Relaxed structures from a DFT study of B on Si's site next to Mg on Si's site in SiO2 (P3221)

They can include metastable forms and reference structures, such as a clean host or a free molecule. Learned potentials proposed many of the starting structures, and made any amorphous part.

A periodic cell (BMgO96Si46, net moment 1 μB), relaxed in r2SCAN:
144
Lattice="-12.2978 4.2601 0 -2.4596 -12.7802 0 7.3787 4.2601 10.8319" pbc="T T T"
Si -6.006 -10.5 0.041
Si -1.182 -1.997 0.013
Si -8.482 2.201 -0.001
Si -8.632 -6.301 0.084
O -2.265 -5.995 0.622
O -4.635 -1.806 0.643
O -7.026 2.433 0.633
O -11.992 2.469 0.599
O -4.552 -10.291 0.681
O -7.192 -5.994 0.74
O -9.651 -1.754 0.686
Mg -13.395 -5.287 0.814
O -12.108 -2.676 1.038
O -4.699 -6.749 1.098
O -7.141 -2.465 1.112
O -9.519 1.742 1.141
O -9.639 -6.819 1.241
O -2.163 -2.505 1.195
O -4.56 1.74 1.188
O -2.084 -10.923 1.56
Si -1.235 -6.55 1.718
Si -6.118 -6.532 1.821
Si -8.582 -2.25 1.793
Si -3.638 -2.293 1.818
Si -6.028 1.946 1.81
Si -10.978 2.024 1.772
Si -3.601 -10.779 1.922
B -10.604 -6.722 2.193
O -1.744 -8.002 2.328
O -6.61 -7.933 2.449
O -11.4 -7.8 2.431
O -9.068 -3.66 2.408
O -6.576 0.564 2.435
O -4.16 -3.681 2.455
O -1.777 0.619 2.483
O -11.5 0.656 2.452
O -10.865 -5.531 2.858
O -1.035 -5.469 2.892
O 1.424 -1.049 2.857
O -6.001 -5.454 3.022
O -3.605 -1.189 2.995
O -8.494 -1.147 2.969
O -5.991 3.062 2.981
O -3.751 -9.608 3.086
Si -9.952 4.343 3.537
Si -7.511 -8.577 3.622
Si -2.688 -8.527 3.606
Si -9.976 -4.342 3.55
Si -5.096 -4.27 3.634
Si -0.122 -4.311 3.572
Si -7.537 -0.009 3.603
Si -2.661 -0.047 3.637
O -3.472 -7.264 4.223
O -10.944 -3.239 4.226
O -6.063 -3.133 4.247
O -8.457 1.159 4.225
O 1.415 1.188 4.236
O -8.464 -7.444 4.272
O -1.086 -3.215 4.254
O -3.601 1.057 4.342
O -1.682 -9.106 4.729
O 0.83 -4.97 4.695
O -9.026 -4.945 4.703
O -9.054 3.675 4.701
O -4.158 -4.827 4.832
O -1.679 -0.691 4.752
O -6.615 -0.628 4.773
O -4.091 3.609 4.775
Si -8.52 -6.299 5.411
Si 1.331 -6.344 5.373
Si -3.593 -6.207 5.442
Si -1.13 -2.061 5.388
Si -6.083 -2.005 5.41
Si -8.522 2.31 5.363
Si 1.331 2.303 5.389
Si -3.613 2.224 5.453
O -7.049 2.626 5.946
O -9.51 -1.846 6.021
O -4.586 -1.797 5.981
O 0.334 -1.815 6.009
O 2.786 2.578 6.033
O -7.065 -6.044 6.059
O -2.147 -5.954 6.103
O -2.15 2.434 6.098
O 0.311 -6.783 6.545
O -4.6 -6.757 6.591
O -7.036 -2.47 6.629
O -2.118 -2.541 6.572
O 2.792 -2.445 6.552
O -4.635 1.801 6.624
O 0.344 1.782 6.556
O -7.072 6.042 6.586
Si -6.065 -6.52 7.232
Si -1.12 -6.502 7.229
Si -8.513 -2.225 7.249
Si -3.584 -2.245 7.158
Si 1.333 -2.241 7.21
Si -1.104 1.964 7.233
Si -6.134 2.064 7.158
Si 3.765 2.058 7.214
O -6.785 0.703 7.677
O -1.671 -7.892 7.836
O -4.096 -3.619 7.84
O 3.22 0.682 7.847
O -8.995 -3.622 7.905
O 0.801 -3.593 7.915
O -1.553 0.567 7.907
O -4.127 4.905 7.924
O -3.539 -1.095 8.282
O 1.353 -1.081 8.335
O -6.075 3.168 8.343
O -5.993 -5.351 8.372
O -1.01 -5.411 8.413
O 3.804 -5.345 8.383
O -1.041 3.086 8.394
O 3.841 3.176 8.374
Si 2.327 -8.48 9.045
Si -4.936 -4.322 8.994
Si -2.591 -0.012 9
Si -7.593 0.145 8.981
Si 2.268 0.066 8.997
Si -5.133 4.274 9.029
Si -0.119 4.253 9.008
Si -0.111 -4.245 9.083
O 3.661 -2.959 9.505
O -3.51 1.175 9.584
O 1.307 1.206 9.612
O 1.398 -7.325 9.669
O -6.068 5.423 9.66
O -1.091 5.363 9.651
O -1.106 -3.156 9.752
O -5.825 -3.092 9.818
O -4.029 -4.938 10.145
O -6.595 -0.174 10.138
O -1.819 -0.686 10.248
O 3.16 -0.513 10.214
O -4.256 3.615 10.221
O 0.829 3.697 10.192
O 5.678 3.654 10.226
O 0.825 -4.849 10.251
O -4.888 -2.398 10.476
Si 3.661 -1.951 10.76
Si -3.681 2.225 10.791
Si 1.286 2.283 10.816

A periodic cell (BMgO96Si46, charge -1), relaxed in r2SCAN:
144
Lattice="-12.2978 4.2601 0 -2.4596 -12.7802 0 7.3787 4.2601 10.8319" pbc="T T T"
Si -1.162 -1.988 0.028
Si -5.995 -10.494 0.057
Si -8.653 -6.312 0.081
Mg -13.626 -6.023 0.158
O -2.263 -6.002 0.583
O -9.631 -1.799 0.647
O -4.634 -1.806 0.648
O -11.987 2.474 0.641
O -7.031 2.462 0.618
O -4.541 -10.294 0.705
O -7.22 -6.008 0.756
O -4.713 -6.747 1.07
O -12.097 -2.634 1.052
O -7.128 -2.484 1.108
O -9.686 -6.822 1.212
O -2.165 -2.482 1.201
O -9.497 1.745 1.167
O -4.566 1.777 1.202
O -2.121 -11.045 1.626
Si -1.248 -6.576 1.701
Si -6.121 -6.541 1.814
Si -8.578 -2.266 1.777
Si -3.642 -2.303 1.825
Si -10.956 2.018 1.794
Si -6.046 1.983 1.801
Si -3.624 -10.797 1.977
B -10.611 -6.729 2.208
O -6.596 -7.947 2.446
O -1.801 -7.923 2.397
O -11.428 -7.798 2.425
O -9.052 -3.667 2.419
O -4.156 -3.701 2.447
O -6.583 0.593 2.421
O -11.457 0.634 2.454
O -1.87 0.627 2.516
O -1.061 -5.431 2.838
O -8.492 -1.139 2.933
O 1.43 -1.069 2.898
O -10.775 -5.59 2.963
O -5.998 -5.466 3.015
O -3.639 -1.218 3.021
O -6.012 3.094 2.981
O -3.742 -9.627 3.125
Si -0.128 -4.321 3.539
Si -9.951 4.344 3.549
Si -7.502 -8.57 3.63
Si -2.686 -8.516 3.621
Si -9.928 -4.354 3.585
Si -5.088 -4.289 3.634
Si -7.537 -0.007 3.58
Si -2.714 -0.069 3.677
O -10.92 -3.261 4.241
O -1.063 -3.191 4.207
O -6.062 -3.149 4.23
O -8.455 1.15 4.226
O -8.415 -7.415 4.294
O -3.528 -7.307 4.277
O 1.422 1.173 4.277
O -3.658 1.017 4.401
O -1.676 -9.103 4.747
O 0.791 -4.996 4.684
O -8.947 -4.9 4.744
O -6.602 -0.636 4.733
O -9.022 3.679 4.696
O -4.156 -4.848 4.83
O -1.707 -0.702 4.774
O -4.088 3.585 4.768
Si 1.32 -6.355 5.369
Si -8.46 -6.27 5.441
Si -1.142 -2.083 5.379
Si -6.079 -2.012 5.387
Si -8.516 2.306 5.359
Si 1.342 2.316 5.402
Si -3.6 -6.224 5.465
Si -3.619 2.215 5.479
O -9.527 -1.824 6.016
O -4.585 -1.806 5.954
O 0.313 -1.815 6.018
O -7.047 2.6 5.961
O 2.801 2.589 6.044
O -7.016 -6.027 6.098
O -2.134 -5.964 6.092
O -2.143 2.412 6.096
O 0.313 -6.802 6.55
O -2.132 -2.626 6.526
O 2.781 -2.442 6.536
O -4.575 -6.787 6.622
O -7.06 -2.447 6.59
O 0.362 1.801 6.58
O -7.046 6.064 6.589
O -4.628 1.835 6.674
Si -3.596 -2.314 7.132
Si -1.119 -6.507 7.227
Si -8.52 -2.207 7.234
Si 1.328 -2.231 7.207
Si -1.094 1.976 7.244
Si -6.135 2.073 7.191
Si 3.79 2.069 7.215
Si -6.02 -6.507 7.292
O -6.757 0.704 7.725
O -4.14 -3.688 7.759
O 3.247 0.688 7.846
O -1.666 -7.888 7.852
O -9.003 -3.598 7.904
O 0.809 -3.58 7.923
O -1.523 0.586 7.933
O -4.137 4.889 7.902
O -3.472 -1.106 8.189
O 1.363 -1.061 8.32
O -5.917 -5.406 8.441
O -0.987 -5.415 8.408
O 3.773 -5.315 8.357
O -1.049 3.108 8.393
O -6.104 3.19 8.362
O 3.86 3.178 8.386
Si 4.658 -4.09 8.991
Si -2.591 -0.03 8.978
Si 2.28 0.081 8.989
Si -5.119 4.277 9.029
Si -0.126 4.267 9.021
Si 2.345 -8.474 9.054
Si -4.996 -4.172 9.065
Si -0.101 -4.248 9.083
O -6.253 -3.177 9.528
O 3.622 -2.903 9.453
O -3.535 1.136 9.573
O 1.318 1.227 9.593
O 1.41 -7.333 9.699
O -6.042 5.424 9.686
O -1.093 5.365 9.67
O -1.101 -3.172 9.758
O -4.865 -2.599 9.956
O -4.077 -4.929 10.165
O 0.851 -4.847 10.244
O -1.817 -0.701 10.228
O 3.151 -0.489 10.224
O -6.745 -0.172 10.225
O -4.222 3.598 10.19
O 0.825 3.699 10.2
O 5.706 3.66 10.226
Si 3.659 -1.937 10.745
Si -3.684 2.199 10.779
Si 1.289 2.285 10.813
Si -1.125 6.496 10.822

A periodic cell (BMgO96Si46, charge -2, net moment 1 μB), relaxed in r2SCAN:
144
Lattice="-12.2978 4.2601 0 -2.4596 -12.7802 0 7.3787 4.2601 10.8319" pbc="T T T"
Si -6.021 -10.519 0.002
Si -8.613 -6.252 0.001
Si -3.628 -6.259 0.003
Si -6.08 -1.988 0.002
B -13.526 -6.078 0.123
Si -8.516 2.312 0.068
O -4.559 -10.216 0.599
O -12.145 -5.969 0.557
O -9.546 -1.779 0.618
O -4.614 -1.756 0.634
O -11.953 2.406 0.65
O -6.98 2.365 0.626
O -7.16 -6.008 0.673
O -2.201 -5.987 0.7
O -4.676 -6.758 1.129
O -9.661 -6.695 1.133
O -2.142 -2.53 1.118
O -2.047 -10.816 1.237
O -7.08 -2.499 1.166
O -12.019 -2.449 1.168
O -4.515 1.726 1.196
O -9.45 1.647 1.253
Si -11.164 -6.456 1.708
Si -3.541 -10.685 1.771
Si -6.119 -6.498 1.803
Si -1.172 -6.493 1.837
Si -8.549 -2.26 1.791
Si -3.58 -2.242 1.783
Si -6.002 1.922 1.802
Si -10.923 1.956 1.815
O -9.068 -3.638 2.441
O -1.623 0.696 2.389
O -6.623 -7.879 2.466
O -1.696 -7.852 2.514
O -11.575 -7.812 2.488
O -4.13 -3.593 2.47
O -6.514 0.545 2.473
O -11.466 0.588 2.489
O -6.013 -5.357 2.939
O -11.043 -5.313 2.88
O -8.487 -1.13 2.944
O -3.468 -1.091 2.909
O -3.607 -9.597 2.978
O -1.083 -5.376 3.002
O 1.392 -1.158 2.965
O -5.973 3.05 2.961
Si -7.557 -8.545 3.604
Si -2.649 -8.491 3.65
Si -10.047 -4.264 3.569
Si -5.076 -4.232 3.62
Si -0.133 -4.245 3.642
Si -7.537 -0.004 3.597
Si -2.54 0.062 3.554
Si -10.006 4.27 3.619
O -8.569 -7.452 4.212
O -1.06 -3.076 4.245
O -8.465 1.166 4.208
O -3.498 1.17 4.236
O -3.587 -7.375 4.327
O -10.908 -3.086 4.264
O -6.019 -3.096 4.268
O 1.323 1.091 4.332
O -9.128 -4.943 4.711
O -1.576 -0.549 4.696
O -1.705 -9.154 4.785
O -4.144 -4.877 4.759
O 0.775 -4.864 4.832
O -6.669 -0.614 4.804
O -9.045 3.645 4.774
O -4.159 3.642 4.776
Si -8.571 -6.311 5.361
Si -6.055 -1.967 5.434
Si -1.123 -1.932 5.39
Si -8.533 2.252 5.405
Si -3.619 2.268 5.418
Si 1.276 2.255 5.446
Si 1.309 -6.255 5.453
Si -3.678 -6.238 5.486
O -7.089 -6.117 5.925
O 0.343 -1.73 6.039
O -4.579 -1.624 5.959
O -2.191 -6.018 6.086
O -9.538 -1.749 6.114
O -7.081 2.44 6.079
O -2.169 2.538 6.072
O 2.742 2.512 6.073
O -2.129 -2.368 6.548
O 0.279 -6.777 6.584
O -4.683 -6.725 6.636
O -7.046 -2.461 6.615
O 2.76 -2.522 6.565
O -4.624 1.728 6.566
O 0.286 1.799 6.638
O -7.096 6.001 6.559
Si -6.197 -6.549 7.241
Si -1.18 -6.523 7.234
Si -3.643 -2.263 7.154
Si 1.308 -2.263 7.217
Si -6.078 1.925 7.245
Si 3.763 2.006 7.221
Si -8.502 -2.243 7.267
Si -1.186 2.04 7.254
O -4.196 -3.63 7.637
O -4.227 4.723 7.696
O -1.695 -7.906 7.883
O -9.033 -3.648 7.854
O 0.766 -3.631 7.873
O -6.569 0.539 7.899
O 3.233 0.625 7.865
O -1.714 0.653 7.866
O -3.584 -1.125 8.33
O -6.373 -5.581 8.447
O -1.079 -5.41 8.394
O 1.383 -1.146 8.385
O -6.037 3.025 8.43
O 3.861 3.116 8.39
O -1.128 3.151 8.423
O 3.846 -5.409 8.451
Si 2.364 -8.535 9.034
Si -0.164 -4.261 9.043
Si -2.666 -0.009 9
Si 2.304 0.006 9.031
Si -5.076 4.215 8.965
Mg -5.219 -4.235 9.095
Si -7.476 -0.042 9.127
Si -0.191 4.304 9.063
O -6.014 5.346 9.637
O 1.428 -7.39 9.681
O -1.094 -3.125 9.692
O 3.865 -3.098 9.664
O -3.593 1.133 9.668
O 1.364 1.15 9.67
O -1.102 5.45 9.698
O -6.37 -2.812 9.905
O -1.695 -0.609 10.146
O -4.117 3.646 10.143
O 0.778 -4.894 10.196
O 3.233 -0.606 10.199
O 0.765 3.65 10.201
O 5.746 3.609 10.192
O -6.587 -0.554 10.353
O -4.107 -4.801 10.496
Si 6.281 2.211 10.797
Si -3.636 2.264 10.814
